First-principles data

[HSE] theta-Al2O3 (C2/m), N on O's site next to a vacancy of Al, charge +1, spin 1/2, on the Al site with 4 O at a mean 1.77 Å and the O site with 3 Al at a mean 1.83 Å, about C1 symmetry, nucleus: Al with 6 O at 1.85 to 2.00 Å, part of the defect, 2.73 Å from the atom with the most spin (remark: the isotropic part lacks core polarization): principal ²⁷Al hyperfine value (smallest in size) = -0.97 MHz, principal ²⁷Al hyperfine value (middle in size) = -1.02 MHz, principal ²⁷Al hyperfine value (largest in size) = 1.26 MHz
[r²SCAN] amorphous indium gallium zinc oxide with an atomic ratio of In:Ga:Zn = 2:1:3, Ga atom (bonded to 4 O; 3.24 Å from the defect) at interstitial H (charge +1; as a hydroxyl; nearest metals Ga at 2.4 Å, Zn at 2.6 Å, Zn at 2.7 Å, In at 2.7 Å and Ga at 3.0 Å) (remark: such values missed their lab check; a learned potential made the glass): quadrupole coupling C_Q of ⁷¹Ga = -13.5 MHz, field-gradient asymmetry η = 0.63
[PBE0-D3(BJ)//ωB97X-D3(BJ)] gas-phase ligand exchange between WBr₅ and BCl₃ to form WBr₄Cl and BBrCl₂ (remark: not checked against measurements; strong spin-orbit coupling is left out): transition-state enthalpy at 298 K (relative to the separated reactants, doublet path, step 1 of 2) = 2.0 kJ/mol
[RPBE//r2SCAN+rVV10] clean In₀.₅Ga₀.₅As(110) surface after uptake of 2.7 Cl atoms/nm², removal of one surface atom as InCl3(g), 1.46 nm² surface cell (remark: not checked against measurements; a rebuilt layer, which a real surface needn't reach; an upper bound; the alloy is an ordered stand-in): removal energy (at the easiest site found, with any ligands taken from the surface) = 1.53 eV
[r²SCAN] interstitial Ti in amorphous W₃₉Si₂₃N₃₈, relaxation started from the biggest holes in the network, averaged over sites (remark: not checked against measurements; a learned potential made the glass; an estimate, as the glass settled further at some sites; the glass settled further at some sites): solution energy (against bulk Ti) = -1.80 eV
[ωB97M-V/SMD//B3LYP-D4] reaction in which HO₂⁻ in water oxidizes the silicon–silicon bond of the Si model cluster SiF₃-SiH₂SiH₃, 3 additional explicit water molecules, 1 M etchant, stepwise oxidation (remark: this method missed its lab check; no saddle was found, so a constrained structure stands in for it): Gibbs energy of the first transition state relative to the separated reactants (Si-O forms and H transfer, 25 °C) = 17.4 kJ/mol
[GGA-PBEsol] tetragonal polymorph of Hf₀.₂₅Zr₀.₇₅O₂ (P42/nmc) with silicon replacing 3.12% of the host cations, fully relaxed, single Zr₂₄Hf₇SiO₆₄ SQS (remark: the same calculation in r2SCAN+rVV10 missed its lab check): mean static permittivity (at fixed strain) = 47.9, lowest principal static permittivity (at fixed strain) = 21.1, middle principal static permittivity (at fixed strain) = 61.1, highest principal static permittivity (at fixed strain) = 61.5
[r2SCAN+rVV10] pristine rutile GeO₂(110) after substitution of 2 F for each of 0.9 O/nm², reaction O(surface) + 2 HF(g) → 2 F(surface) + H2O(g), 1.07 nm² surface cell (remark: not checked against measurements; sensitive to the slab's thickness): mean reaction energy (from zero up to this coverage) = -1.68 eV
[PBEsol ΔSCF on r2SCAN+rVV10 geometries] bare amorphous HfO₂ substrate, C atom (bonded to 2 H, O and C) of intact adsorbed EtOH, adsorbed at an areal density of 0.84/nm² (remark: its lab check passed, but had no case like this; one small patch, and a learned potential made the glass; at best metastable, as a reacted form is lower): core-level C 1s binding energy (from the vacuum level of the adsorbate-free surface, calibrated to one measured line) = 291.89 eV
[DD-r2SCAN] cubic BAs, interstitial Hf diffusion, path: the lowest for long-range travel, charge 0 (remark: not checked against measurements): migration barrier = 2.30 eV, migration volume (positive if pressure raises the barrier) = 7.2 Å³, slope of the migration barrier with tensile biaxial strain in the (001) plane (minimum over orientations) = -161 meV/%, slope of the migration barrier with tensile biaxial strain in the (001) plane (maximum over orientations) = 19 meV/%, slope of the migration barrier with tensile strain under uniaxial stress along [110] (minimum over orientations) = -180 meV/%, slope of the migration barrier with tensile strain under uniaxial stress along [110] (maximum over orientations) = 49 meV/%
[DD-r2SCAN] cubic diamond (C), substitutional Li, spin magnetic moments of 2 and 1 μB in charge states -1 and -2, respectively (remark: such values missed their lab check): emission width at 0 K (electron capture at charge -1) = 0.28 eV, emission width at 0 K (hole capture at charge -2) = 0.27 eV
[RPBE//rev-vdW-DF2] HCOOH(ad) → COOH(ad) + H(ad) on EtCp/Ru(101̄5) (EtCp precoverage 1.8 × 10¹⁴ cm⁻²), surface cell area 1.69 nm² (remark: the clean surface was searched harder than the layer; the saddle is mainly another motion than the bond's breaking; the clean surface's cell may differ in width; the clean surface's value is doubtful): energy of the transition state less that on the clean surface, both relative to the gas = 0.11 eV
[RPBE + transition-state theory with r2SCAN vibrations] Pd_ad on Si-terminated PdSi(100) (MnP prototype), ideal truncation of the bulk crystal (remark: the same calculation in r2SCAN missed its lab check on pure metals' adatoms; its lowest form is Pd on Si's site plus Si adatom; a lower form of the defect may exist; may not be converged with the cell's size; another, rearranged cut of this plane is lower; this ideal face wouldn't be stable in equilibrium): log10 of the defect's own diffusion coefficient in cm²/s at 300 °C (along [010]) = -7.2, log10 of the surface mass-transport diffusivity δD in cm³/s at 100 °C (along [010], stoichiometric crystal) = -22.6, log10 of the surface mass-transport diffusivity δD in cm³/s at 300 °C (along [010], stoichiometric crystal) = -19.0, log10 of the surface mass-transport diffusivity δD in cm³/s at 400 °C (along [010], stoichiometric crystal) = -18.0
[r2SCAN+rVV10] Si/h-BN (one atom on a pristine free-standing monolayer), at the point of landing: harmonic wavenumber of the guest with the sheet held still (highest mode) = 194 cm-1
[r²SCAN] In-Ga-O in the amorphous phase (In:Ga at. ratio 3:1), O atom (bonded to 4 In; 3.98 Å from the defect) at an O vacancy with one H 3.6 Å away (charge -1; as H on metal; the missing O was bonded to 3 In and 1 Ga; the metals nearest to the vacant site are Ga at 1.3 Å, In at 1.7 Å, In at 2.6 Å, In at 2.6 Å and In at 3.7 Å) (remark: not checked against measurements; a learned potential made the glass; metals trap two of the electrons, and in HSE06 such forms are almost never as stable as charge +1; without the cell's charged background, about 0.2 eV higher per unit of positive charge; with the core hole its sign may differ): initial-state O 1s binding-energy shift (relative to its element's mean in the defect-free film) = 0.40 eV, initial-state O 1s binding-energy shift (relative to the same atom without the defect) = -0.12 eV
[DFT-LDA] bilayer of GaSe-type GaInTe2 (Te-In-Ga-Te from the bottom) on GaSe-type GaInTe2 (Te-Ga-In-Te from the bottom) in AbbA CbbC stacking, stacking order: bottom → top, anions: uppercase (remark: not checked against measurements): valence band maximum relative to the vacuum above = -5.014 eV, conduction band minimum relative to the vacuum above = -4.148 eV
[PW6B95-D3(BJ)//ωB97X-D3(BJ)] the gas-phase protolysis ScCp2Cl + HCl → ScCpCl2 + CpH (remark: the same calculation in ωB97M-V missed its lab check on activation energies; the saddle lies below the separated products): activation enthalpy at 298 K (from separated reactants, singlet path) = 3.0 kJ/mol
[r2SCAN+rVV10] (1̄11)-oriented HfF₄ surface, reaction Hf* + 4 F* + 3 HCl(g) → Hf vacancy + HfFCl3(g) + 3 HF(g) at a top Hf atom (originally bonded to 6 F), 1.78 nm² surface cell (remark: this method missed its lab check on which materials etch): overall reaction energy per atom removed = 3.52 eV
[PBEsol ΔSCF on r2SCAN+rVV10 geometries] bare Mo(110) surface, S atom (bonded to 4 Mo of the surface) of adsorbed atomic S, adsorbed at an areal density of 0.89/nm² (remark: not checked against measurements): core-level S 2p3/2 binding-energy shift (relative to S bonded to 2 H in gaseous H2S, after adding the adsorbate-free surface's work function) = -3.66 eV
[HISS] oxygen interstitial near the interface between orthorhombic Hf₀.₅Zr₀.₅O₂(100) and amorphous Al₂O₃, depth of 4.1 Å in amorphous Al₂O₃ from interface 1, 3 Al neighbor(s) in charge state 0, 3 Al neighbor(s) in charge state -2 (remark: one site in one model; the defect moves or rebonds away from this site; the same calculation in HSE06 missed its lab check): transition level above valence band of orthorhombic Hf0.5Zr0.5O2 (0/-2) = 2.81 eV
[r2SCAN+rVV10] La₂Si₂O₇ in the amorphous state, reaction La-O + HBr → La-Br + H-O of one molecule with one La-O bond, for one 2.4 Å bond chosen for a low-energy transition state, attacked La bonded to 9 O, leaving O bonded to 1 Si and 2 La at 103° and 134° to that bond (remark: a learned potential made the glass; other bonds change too; the molecule falls apart with no barrier; the attacked bond doesn't fully break): zero-point correction to the reaction energy (from the free gas and the empty glass) = 0.16 eV
[r2SCAN on r2SCAN+rVV10 geometries] clean β-Ga₂O₃(010) surface, C atom (in C2H6Al; bonded to 3 H and Al) of reacted AlMe3 (split into C2H6Al (on Ga and O) and CH3 (on Ga)), adsorbed at an areal density of 0.73/nm² (remark: the surface is metastable, as it has a lower form; other products may be lower): Bader charge of C (ground state) = -0.70 e, Bader charge of C (with the core hole, counting its charge) = -1.39 e, adsorbate's gain of Bader electrons with the core hole (which overstates the charge transfer) = 0.15
[B3LYP-D4/C-PCM] ScCl₂(H₂O)–OSc(OH)₂(H₂O) molecule in water, dash indicates the target bond, before onset of attack: Sc-O distance (bond to the leaving group) = 2.020 Å
[RPBE//rev-vdW-DF2] cleavage of Si₂H₆* into SiH₃SiH₂* + H* on a NiSi₂(111) slab terminated by Si and pre-covered by 5.2 CH₂CHCH₂ per nm², surface cell area 1.15 nm² (remark: not checked against measurements; the surface itself rearranges; the layer rearranges into a lower form than its reference; the layer rearranges into a higher form than its reference, and a lower one may exist; the layer has a lower arrangement that the search missed; the search may have missed a lower arrangement of the layer): reaction energy (each species adsorbed separately) = 0.38 eV